Calculated properties

With GGA-PBEsol, we obtain for the (11-20) face of LiPt (P-6m2, No. 187) (8.3 Å thin film) (remark: doubtful) a density of electronic states g(E) within roughly 0.2 eV on either side of the Fermi level of 0.546 states/eV per atom.
Calculations on Sn<sub>2</sub>SiC (R3m, No. 160) with r²SCAN yield a density of electronic states g(E) within roughly 0.2 eV on either side of the Fermi level of 0.165 states/eV per atom and an average electron speed at the Fermi level of 3.932 10⁵ m/s.
Calculations on a (111) film of TiCo3 (about 8 Å thick, with Pt for the outermost Co) with r²SCAN yield a density of electronic states g(E) within roughly 0.2 eV on either side of the Fermi level of 0.682 states/eV per atom, a DOS spin polarization near E<sub>F</sub> of -60.36 % and a maximum local spin moment of 1.353 μ_B.
With PBE+D3, we obtain for In<sub>2</sub>Te<sub>3</sub> (R-3m, No. 166) a density of electronic states g(E) within roughly 0.2 eV on either side of the Fermi level of 0.268 states/eV per atom.
With GGA-PBEsol, we obtain for the (110) face of TiCo<sub>2</sub>Al<sub>2</sub> (I4mm, No. 107) (4.0 Å thin film) a density of electronic states g(E) within roughly 0.2 eV on either side of the Fermi level of 0.987 states/eV per atom.
Calculations on the (100) face of Fe<sub>2</sub>AlB<sub>2</sub> MAB phase (7.2 Å thin film) with GGA-PBEsol yield a density of electronic states g(E) within roughly 0.2 eV on either side of the Fermi level of 0.712 states/eV per atom, a DOS spin polarization near E<sub>F</sub> of -22.09 % and a maximum local spin moment of 1.048 μ_B.
Calculations on the (001) face of WGe<sub>2</sub> (I4/mmm, No. 139) (12.3 Å thin film) with PW91 yield a density of electronic states g(E) within roughly 0.2 eV on either side of the Fermi level of 0.697 states/eV per atom.
With AM05, we obtain for Zr<sub>2</sub>Si (I4/mcm, No. 140) a density of electronic states g(E) within roughly 0.2 eV on either side of the Fermi level of 0.501 states/eV per atom.
Calculations on the (010) face of WMn (Cmm2, No. 35) (8.5 Å thin film) with GGA-PBEsol yield a density of electronic states g(E) within roughly 0.2 eV on either side of the Fermi level of 1.095 states/eV per atom, a DOS spin polarization near E<sub>F</sub> of 25.80 % and a maximum local spin moment of 2.192 μ_B.
With GGA-PBE, we obtain for the (001) face of MoSi2-type Au<sub>2</sub>Al (I4/mmm, No. 139) (4.4 Å thin film) (remark: doubtful) a density of electronic states g(E) within roughly 0.2 eV on either side of the Fermi level of 0.368 states/eV per atom.
Calculations on the (010) face of ordered Hf<sub>0.5</sub>Ti<sub>0.5</sub>C (Pmmn, No. 59) (9.1 Å thin film) with GGA-PBE yield a density of electronic states g(E) within roughly 0.2 eV on either side of the Fermi level of 0.157 states/eV per atom.
Calculations on CsCl-type HfRu with GGA-PBE yield a density of electronic states g(E) within roughly 0.2 eV on either side of the Fermi level of 0.230 states/eV per atom.
With r²SCAN, we obtain for the (11-20) face of Ti<sub>3</sub>NbAl<sub>2</sub>C<sub>2</sub> (P3m1, No. 156) (6.1 Å thin film) a density of electronic states g(E) within roughly 0.2 eV on either side of the Fermi level of 0.559 states/eV per atom.
Calculations on the (010) face of ordered NiGe<sub>0.5</sub>Si<sub>0.5</sub> (Pmc2<sub>1</sub>, No. 26) (16.8 Å thin film) with DFT-LDA yield a density of electronic states g(E) within roughly 0.2 eV on either side of the Fermi level of 0.424 states/eV per atom.
With RPBE, we obtain for the (010) face of ZrTaMo (Cmmm, No. 65) (20.8 Å thin film) a density of electronic states g(E) within roughly 0.2 eV on either side of the Fermi level of 1.277 states/eV per atom.
With GGA-PBE, we obtain for hcp Ti a density of electronic states g(E) within roughly 0.2 eV on either side of the Fermi level of 1.008 states/eV per atom and an average electron speed at the Fermi level of 2.682 10⁵ m/s.
Calculations on TiMoCo (Ima2) with RPBE yield a density of electronic states g(E) within roughly 0.2 eV on either side of the Fermi level of 1.035 states/eV per atom.
With r²SCAN, we obtain for the (110) face of MnFePtCo (P4mm, No. 99) (6.1 Å thin film) a density of electronic states g(E) within roughly 0.2 eV on either side of the Fermi level of 0.538 states/eV per atom, a DOS spin polarization near E<sub>F</sub> of -50.71 % and a maximum local spin moment of 4.082 μ_B.
With GGA-PBEsol, we obtain for the (100) face of RuCuAl<sub>4</sub> (I422, No. 97) (8.9 Å thin film) a density of electronic states g(E) within roughly 0.2 eV on either side of the Fermi level of 0.570 states/eV per atom.
Calculations on the (001) face of ordered MnSi<sub>0.5</sub>Ge<sub>0.5</sub> (P2<sub>1</sub>, No. 4) (9.2 Å thin film) with GGA-PBE yield a density of electronic states g(E) within roughly 0.2 eV on either side of the Fermi level of 0.720 states/eV per atom, a DOS spin polarization near E<sub>F</sub> of -17.62 % and a maximum local spin moment of 2.764 μ_B.
With r²SCAN, we obtain for the (11-20) face of NbTiN<sub>2</sub> (P3m1, No. 156) (6.4 Å thin film) a density of electronic states g(E) within roughly 0.2 eV on either side of the Fermi level of 0.533 states/eV per atom.
With GGA-PBE, we obtain for the (111) surface of bcc Fe (Im-3m) (11.3 Å film) a density of electronic states g(E) within roughly 0.2 eV on either side of the Fermi level of 1.160 states/eV per atom, a DOS spin polarization near E<sub>F</sub> of 23.16 % and a maximum local spin moment of 2.700 μ_B.
With optB86b-vdW, we obtain for α-SnO (P4/nmm, No. 129) a density of electronic states g(E) within roughly 0.2 eV on either side of the Fermi level of 0.032 states/eV per atom.
With GGA-PBEsol, we obtain for the (001) face of rock-salt LuBi (18.4 Å thin film) a density of electronic states g(E) within roughly 0.2 eV on either side of the Fermi level of 0.156 states/eV per atom.
With GGA-PBE, we obtain for ZrSeTe (R3m, No. 160) (remark: doubtful) a density of electronic states g(E) within roughly 0.2 eV on either side of the Fermi level of 0.275 states/eV per atom.
Calculations on the (010) face of PtNiGeSi (Pmc2<sub>1</sub>, No. 26) (11.8 Å thin film) with GGA-PBEsol yield a density of electronic states g(E) within roughly 0.2 eV on either side of the Fermi level of 0.489 states/eV per atom.
With GGA-PBEsol, we obtain for the (0001) face of dhcp Al (7.1 Å thin film) a density of electronic states g(E) within roughly 0.2 eV on either side of the Fermi level of 0.380 states/eV per atom.
Calculations on CoAl<sub>4</sub> (R-3m, No. 166) with GGA-PBE yield a density of electronic states g(E) within roughly 0.2 eV on either side of the Fermi level of 0.515 states/eV per atom, a DOS spin polarization near E<sub>F</sub> of -16.74 % and a maximum local spin moment of 0.625 μ_B.
With r²SCAN, we obtain for the (11-20) face of Ag<sub>2</sub>CuIn (P3m1, No. 156) (7.4 Å thin film) (remark: doubtful) a density of electronic states g(E) within roughly 0.2 eV on either side of the Fermi level of 0.333 states/eV per atom.
With AM05, we obtain for the (11-20) face of TaNbN (P3m1, No. 156) (6.2 Å thin film) a density of electronic states g(E) within roughly 0.2 eV on either side of the Fermi level of 0.756 states/eV per atom.
With GGA-PBE, we obtain for Mg<sub>3</sub>Cu<sub>5</sub> (Amm2, No. 38) (remark: doubtful: the k-mesh, or the interpolation on it, may be too coarse) a density of electronic states g(E) within roughly 0.2 eV on either side of the Fermi level of 0.301 states/eV per atom.
Calculations on a sheet of 1T-TiTe<sub>2</sub> (P-3m1, No. 164) (4-layer slab) with PBEsol+D3(BJ)-ATM yield a density of electronic states g(E) within roughly 0.2 eV on either side of the Fermi level of 0.494 states/eV per atom.